Calculated properties

At the r2SCAN+rVV10 with HSE06 band edges level, a Sn-site vacancy (VSn) in BaSrSn2Se4 in P2/m, #10 (1f site at (0, 0.5, 0.5)) (remark: further charges may be stable; By its imaginary polar vibration the perfect crystal would distort at 0 K, and these numbers are for the undistorted form) shows a number of unpaired spins in charge state -1 of 1 and a number of unpaired spins in charge state -2 of 0.00.
According to HSE06, the antifluorite Mg2C(110) surface (terminated by Mg2C over Mg2C, from the bulk band edges) has an E_vac − E_CBM of 2.93 eV.
According to r2SCAN with HSE06 band edges, a substitutional Ca impurity at the K site (CaK) in beta-K2CO3 (at (0, 0, 0) on Wyckoff site 4a, growth optimized to form this defect) (remark: further charges may be stable) has a formation energy (E_F = E_g/2) of 0.18 eV.
According to r2SCAN, an isolated Pt solute atom in MnP-type NiSi (remark: it replaces Ni; with a chemical potential of -0.85 eV for the replaced atom) has a dissolution energy from the elemental solute of -1.14 eV.
According to r2SCAN+rVV10, a neutral Hf-site vacancy (VHf) in HfTe5 in Cmcm, #63 (Hf-rich limit) has a defect formation enthalpy ΔH_f of 4.63 eV.
At the HSE06 level, Mg vacancy in SrMgGe in Pnma shows an acceptor ionization energy (0/-1) of 0.00 eV, a (0/-1) CTL below the CBM of 0.39 eV, a (-1/-2) CTL above the VBM of 0.03 eV and a (-1/-2) CTL below the CBM of 0.36 eV.
According to r2SCAN with HSE06 band edges, a Ca-site vacancy (VCa) in CaCu2S2 in P-3m1, #164 (growth conditions giving the lowest defect formation energy) (remark: further charges may be stable) has a formation energy (E_F = E_g/2) of -0.56 eV.
At the r2SCAN level, the Mg4PdPt2Ag(0001) surface in R-3m, #166 (terminated by Ag over Mg) shows an E_vac − E_F of 3.97 eV.
At the r2SCAN level, the tetragonal PbTiO3(110) surface in P4mm, #99 (terminated by a half-occupied layer of O over PbTiO) shows a computed surface bandgap E_g of 2.15 eV.
At the r2SCAN with HSE06 band edges level, interstitial Mo in β-MgMoO4 in C2/m shows a number of unpaired spins in charge state +5 of 1, a number of unpaired spins in charge state +4 of 0.00, a number of unpaired spins in charge state +3 of 1, a number of unpaired spins in charge state +2 of 0.00, a number of unpaired spins in charge state +1 of 1 and a number of unpaired spins in charge state 0 of 2.
According to r2SCAN, the Eu2Os3B5(001) surface in C2, #5 (terminated by a half-occupied layer of Eu over B) has an average surface energy of 2.02 J/m^2 and a mean direction-averaged surface stress (tensile positive) of 1.6 N/m.
At the HSE06 level, a P–P defect pair (PSi–PSi) in zircon-type ZrSiO4 shows a metastable (-1/-2) CTL above the VBM of 5.59 eV, a metastable (-1/-2) CTL below the CBM of 0.86 eV, a metastable (-2/-3) CTL above the VBM of 6.25 eV and a metastable (-2/-3) CTL below the CBM of 0.20 eV.
At the HSE06 level, the BiGaAl2O6(110) surface in C2/c, #15 (terminated by O over Bi, from the bulk band edges) shows an E_vac − E_CBM of 2.75 eV.
At the r2SCAN+rVV10 with HSE06 band edges level, a substitutional Se impurity at the S site (SeS) in GeAsS in Pnna, #52 (growth conditions giving the lowest defect formation energy) (remark: further charges may be stable) shows a formation energy (E_F = E_g/2) of -0.04 eV.
At the r2SCAN level, the Ni4Au2Si7(001) surface in C2/m, #12 (terminated by Si over Au) shows an E_vac − E_F of 4.89 eV.
According to r2SCAN, the La3NiIr2Zn3(11-20) surface in P-62m, #189 (terminated by a half-occupied layer of Zn over 2 Zn and, on the other side, terminated by a half-occupied layer of Zn over 2 La) has an average surface energy of 1.14 J/m^2 and a mean direction-averaged surface stress (tensile positive) of 1.1 N/m.